formula; space group; system; theory; remark; E_f [eV]
Rh2ZnGe; Fm-3m; neutral Ge vacancy, 32-atom cell, from the pure elements; HSE06; doubtful: it includes the strain energy of another functional's geometry; 1.0
TiRhPdCu; Pmmm, no. 47; neutral Ti antisite on the Cu site, 32-atom supercell, referenced to the pure elements; PET-MAD-S 1.6 (machine-learned potential); -; -0.4
AgIn5S4Se4; P-42m, no. 111; neutral Cu interstitial defect, 28-atom supercell, referenced to the pure elements; AM05; doubtful: it includes the strain energy of another functional's geometry; 0.4
Mg2Pd3Cu3; Pmmm; neutral Mg-on-Cu antisite (next to 4 Cu, 4 Mg and 4 Pd), 32-atom cell, from the pure elements; PBEsol; -; -0.2
CaSc2Cu9; C2/m, no. 12; neutral Cu antisite on the Sc site, 36-atom supercell, referenced to the pure elements; HSE06; doubtful: it includes the strain energy of another functional's geometry; 0.3
Ti2WNi; Fm-3m, no. 225; neutral Ti vacancy, 32-atom supercell, referenced to the pure elements; r²SCAN+rVV10; -; 4.3
bismuth selenide bromide (BiSeBr); -; neutral Se vacancy in a sheet, 36-atom supercell, referenced to the pure elements; PET-OMat-S (machine-learned potential); -; 2.0
pentatitanium trisilicide (Ti5Si3); I4/mcm, no. 140; neutral B interstitial defect, supercell size: 32 atoms, chemical potential limit: Si-rich; LDA; doubtful: it includes the strain energy of another functional's geometry; 0.3
SnGeSi2O8; P2/m; neutral Ge vacancy, 48-atom cell, from the pure elements; LDA; doubtful: it includes the strain energy of another functional's geometry; 11.8
Sc6Sn2N; Fm-3m; neutral Sn interstitial, 36-atom cell, from the pure elements; PBEsol; -; 2.7
Cr8Co; I4/mmm, no. 139; neutral Cr vacancy (next to 2 Co and 6 Cr), supercell size: 27 atoms, chemical potential limit: Co-rich; PBEsol; -; 2.3
Ca4PdAg; P4/mmm; neutral Pd vacancy, 24-atom cell, from the pure elements; LDA; -; 2.0
BaPdGeSi2; I4mm, no. 107; neutral Pd antisite on the Si site, 45-atom supercell, referenced to the pure elements; SevenNet-0 (machine-learned potential); -; -0.7
Sc2VPt9; P4/mmm; neutral Pt vacancy (site 2 of 4), 24-atom cell, from the pure elements; PET-OMat-S (machine-learned potential); -; 1.8
LuPdSn; P31m, no. 157; neutral Lu interstitial, 27-atom supercell, referenced to the pure elements; PBEsol; -; 4.0
GaAl4P4As; Cm; neutral Ga interstitial, 30-atom cell, from the pure elements; LDA; -; 3.0
Cd3Zn4S7; Cm, no. 8; neutral S interstitial, 28-atom supercell, referenced to the pure elements; PBEsol; -; 1.5
ordered In0.125Ga0.875P0.875As0.125; Cm, no. 8; neutral As antisite on the P site (site 3 of 4), 32-atom supercell, referenced to the pure elements; PET-OMat-S (machine-learned potential); -; 0.2
ordered W0.25Mo0.75S1.5Te0.5; Pm, no. 6; neutral Mo vacancy (site 3 of 3), 24-atom supercell, referenced to the pure elements; LDA; doubtful: it includes the strain energy of another functional's geometry; 5.3
Y4Ni2InSn4; P-1; neutral Sn vacancy (3-fold site), 33-atom cell, from the pure elements; r²SCAN+rVV10; -; 3.2
CsPrS2; P6_3/mmc, no. 194; neutral Cs vacancy, 32-atom supercell, referenced to the pure elements; MACE-MPA-0 (machine-learned potential); -; 2.2
VAu3; I4/mmm, no. 139; neutral vanadium vacancy, supercell size: 32 atoms, chemical potential limit: Au-rich; PBEsol; -; 0.8
Zn3STe2; P6_3mc, no. 186; neutral S vacancy, 36-atom supercell, referenced to the pure elements; LDA; doubtful: it includes the strain energy of another functional's geometry; 4.3
Ge5Si2C; Cm, no. 8; neutral Li interstitial defect, 32-atom supercell, referenced to the pure elements; PBEsol; doubtful: it relaxed to a cell whose proportions differ from the given one's by over 8%; 0.0
ordered Mg0.375Cd0.125Zn0.5S; Cm, no. 8; neutral S vacancy (site 8 of 8), 32-atom supercell, referenced to the pure elements; SevenNet-0 (machine-learned potential); -; 3.2
V3Co5; Cmmm, no. 65; neutral Co vacancy (site 1 of 3), supercell size: 32 atoms, chemical potential limit: V-rich; r2SCAN; doubtful: it includes the strain energy of another functional's geometry; 1.6
W4MoO12; I4/mmm, no. 139; neutral O interstitial, 34-atom supercell, referenced to the pure elements; r²SCAN+D3(BJ); doubtful: it includes the strain energy of another functional's geometry; -1.2
NbW3Se4Te4; P3m1; neutral W-on-Se antisite (site 2 of 4), 36-atom cell, from the pure elements; rev-vdW-DF2; doubtful: it includes the strain energy of another functional's geometry; 4.9
HfPt2S3Se3; P3m1; neutral S-on-Pt antisite (next to 6 S), 36-atom cell, from the pure elements; r²SCAN+D3(BJ)-ATM+SOC; -; 3.0
Ba2AuTe2F2; P-4m2, no. 115; neutral F vacancy (site 2 of 2), 28-atom supercell, referenced to the pure elements; LDA; doubtful: it includes the strain energy of another functional's geometry; 5.2
LiTaCoAl; F-43m, no. 216; neutral Li antisite on the Ta site, 32-atom supercell, referenced to the pure elements; vdW-DF2; doubtful; 1.3
YbMgGe; Pnma, no. 62; neutral Mg antisite on the Ge site, 24-atom supercell, referenced to the pure elements; AM05; doubtful: it includes the strain energy of another functional's geometry; 2.8